DFT results

formula	functional	total-energy difference E − E_R3m [meV per atom]
zinc-blende SiC	PBE+D3(BJ)	0.35